Simulation summary

DD-PBE0 on HSE06 geometries run on monoclinic HfO2, F at an interstitial site next to a F substitutional on O, charge +1, spin 1/2, on the O site with 3 Hf at a mean 2.08 Å, about C1 symmetry, nucleus: Hf with 7 O at 2.06 to 2.20 Å, 2.16 Å from the atom with the most spin (remark: a lower, rearranged state exists) finished: net spin on the atom (in its Voronoi cell) = -0.015 electrons
r2SCAN on HSE06 geometries run on Si, Zn substitutional next to a Ge substitutional, charge +1, spin 3/2, about C3v symmetry, nucleus: Ge with 3 Si at 2.39 Å and 1 Zn at 2.49 Å, part of the defect, 2.49 Å from the atom with the most spin (remark: the ground state is unsure; probably depends on the cell's size; sensitive to the k-mesh) finished: net spin on the atom (in its Voronoi cell) = 0.217 electrons
DD-PBE0 on HSE06 geometries run on beta-Si3N4 (P63/m, no. 176), N vacancy next to a Ge substitutional on Si, charge -2, spin 1/2, on the N site with 3 Si at a mean 1.74 Å, about Cs symmetry, nucleus: Si with 4 N at 1.72 to 1.75 Å, 5.16 Å from the atom with the most spin, mean of 2 alike finished: net spin on the atom (in its Voronoi cell) = 0.007 electrons
r2SCAN on HSE06 geometries run on 4H-SiC, F at an interstitial site next to the C self-interstitial, 4H polytype, charge -2, spin 1/2, about Cs symmetry, nucleus: Si with 5 C at 1.86 to 1.95 Å, 1.87 Å from the atom with the most spin finished: net spin on the atom (in its Voronoi cell) = -0.001 electrons
PBEsol on HSE06 geometries run on alpha-quartz SiO2 (P3221, no. 154), H at an interstitial site next to the Si vacancy, charge 0, spin 1/2, about C1 symmetry, nucleus: Si with 4 O at 1.61 to 1.62 Å, 3.11 Å from the atom with the most spin finished: net spin on the atom (in its Voronoi cell) = 0.000 electrons
HSE run on zincblende SiGe (F-43m, no. 216), Ge vacancy, an ordered alloy, charge -3, spin 1/2, about C2v symmetry, nucleus: Ge with 4 Si at 2.41 to 2.46 Å, 4.35 Å from the atom with the most spin, mean of 4 alike (remark: a lower, rearranged state exists; the state is in doubt) finished: net spin on the atom (in its Voronoi cell) = 0.012 electrons, net s spin on the atom (in its PAW sphere) = 0.002 electrons, net p spin on the atom (in its PAW sphere) = 0.007 electrons